MEAM (force field) run on NiCoFe (#44), +3% (001) biaxial strain finished: energy relative to the unstrained cell = 19.05 meV/atom, mean in-plane stress, positive in tension = 8.737 GPa
DFT-LDA run on ZrCoSi2 (#31) finished: density of states within about 0.2 eV of the Fermi level = 0.439 states/eV per atom
PET-OMat-S (machine-learned potential) run on NbW4 (Fmmm), -3% uniaxial strain along [010] finished: volume = 16.4 Å³/atom
HSE06 hybrid DFT run on CdI2, atomically thin sheet finished: ionization potential = 6.96 eV
r2SCAN+rVV10 run on Ga3InSe3S (#156), -2% (0001) biaxial strain finished: hole mass (harmonic mean over directions) = 0.407 m_e, energy relative to the unstrained cell = 7.682 meV/atom, mean in-plane stress, positive in tension = -2.554 GPa
GGA-PBEsol run on In4AuCu7 (#187), pressurized to 8 GPa finished: volume = 14.5 Å³/atom
GGA-PBE run on AlIn2N3 (#36), -2.4% (100) biaxial strain finished: longest distance from In to its first shell of neighbours = 2.178 Å, strain normal to the (100) plane = 1.986 %
GGA-PBE run on Ga2HgAs2 (#65) (remark: doubtful) finished: density of states within about 0.2 eV of the Fermi level = 0.370 states/eV per atom
GGA-PBEsol run on Zr3Si3Sb8 (P-6) finished: density of states within about 0.4 eV of the Fermi level = 0.618 states/eV per atom
MACE-MPA-0+D3(BJ) (machine-learned potential) run on ScHO2 (#166) finished: volume = 10.0 Å³/atom
PET-OMat-S (machine-learned potential) run on NiTi2HfSi4 (#6) (remark: without LO-TO splitting) finished: highest zone-center phonon = 434 cm-1
GGA-PBEsol run on Sb2WO6 (Aea2), +2% biaxial strain in the (010) plane, other dimensions held finished: hole mass (harmonic mean over directions) = 1.930 m_e, energy relative to the unstrained cell = 5.795 meV/atom, mean in-plane stress, positive in tension = 3.400 GPa
GGA-PBE run on Sn2CuAg5 (#6), +1% (001) biaxial strain (remark: doubtful) finished: mean in-plane stress, positive in tension = 1.181 GPa
GGA-PBE run on simple cubic Bi (Pm-3m) finished: density of states at the Fermi level = 0.581 states/eV per atom, mean Fermi velocity = 16.56 10⁵ m/s, shear modulus (Hill average) = 17.83 GPa, Young's modulus (Hill average) = 47.37 GPa, elastic constant C11 = 120.1 GPa, elastic constant C12 = 8.89 GPa [lab value: Bi (R-3m): Young's modulus = 31.9 GPa (isotropic); Bi (rhombohedral, R-3m): shear modulus = 12.4 GPa]
GGA-PBEsol run on CrMo5Zr2N8 (#10), +1.2% (001) biaxial strain finished: longest distance from Zr to its first shell of neighbours = 2.272 Å, strain normal to the (001) plane = -0.589 %
GGA-PBE run on NiCoIrTi (#47) finished: volume = 12.7 Å³/atom